ZnRh2SiS6 (C2/m, monoclinic) | r2SCAN+rVV10 | net magnetization: 0.00 Bohr magnetons per atom
Rh2Si2Se (Pnma, orthorhombic) | r2SCAN+rVV10 | net magnetization: 0.00 Bohr magnetons per atom
BeB2C2 (P-3m1, trigonal) | DFT (r2SCAN) | net magnetization: 0.00 Bohr magnetons per atom
Be12Sb4O21 (Cmc21, orthorhombic) | DFT (r2SCAN) | net magnetization: 0.00 Bohr magnetons per atom
SnMoN2 (Pca21, orthorhombic) | r2SCAN+rVV10 | net magnetization: 0.00 Bohr magnetons per atom
TiV2O6 (P21/m) | DFT (r2SCAN) | net magnetization: 0.22 Bohr magnetons per atom
PbPdSe (P213, cubic) | DFT (r2SCAN) | net magnetization: 0.00 Bohr magnetons per atom
MnWO4(SeO3) (P-3, trigonal) | HSE06+D3 (remark: the magnetic order is undecided) | net magnetization: 0.30 Bohr magnetons per atom